First-principles data

r2SCAN+rVV10 gives tricarbonyl(trimethylenemethane)ruthenium adsorbed on a full inhibitor layer of pyridine (bound by pyridine → pyridine*; 1.9 per nm²) on non-crystalline RuO2 skin on Ru(0001) carrying 3.8 OH groups per nm² (native oxide of ruthenium, modelled) (1.57 nm² cell) (remark: one patch of a glass that a learned potential made; the reference layer relaxed to a lower form) a nearest-neighbor distance from the molecule's C to surface H of 2.44 angstrom, a height of the precursor's Ru relative to the undisturbed layer's topmost non-H atom of -0.6 angstrom and a Q_Bader(adsorbate) of -0.02 e.
r2SCAN+rVV10 gives bis(ethylcyclopentadienyl)ruthenium adsorbed on β-Si3N4(0001) (surface groups per nm²: 6.0 Si-H, 6.0 NH) (1.50 nm² cell) a nearest-neighbor distance from the molecule's C to surface H of 2.45 angstrom and a Q_Bader(adsorbate) of -0.01 e.
r2SCAN+rVV10 predicts that (cyclopentadienyl)tris(dimethylamido)hafnium adsorbed on a full inhibitor layer of 1,2,4-triazole (bound by triazole + OH* → C2H2N3* + H2O; 4.2 per nm²), less one molecule per cell, on a-HfO2 slab with 6.7 surface OH per nm² (1.19 nm² cell) (remark: one patch of a glass that a learned potential made) has a nearest-neighbor distance from the molecule's C to surface H of 2.23 angstrom, a height of the precursor's Hf relative to the undisturbed layer's topmost non-H atom of 1.8 angstrom and a Q_Bader(adsorbate) of 0.03 e.
r2SCAN+rVV10 predicts that bis(ethylcyclopentadienyl)manganese adsorbed on a-SiO2 slab with 4.1 surface OH per nm² (1.45 nm² cell) (remark: includes a change of spin, on which the methods differ by about 1 eV; one patch of a glass that a learned potential made; the slab has a lower form) has a nearest-neighbor distance from the molecule's C to surface H of 2.16 angstrom and a Q_Bader(adsorbate) of 0.06 e.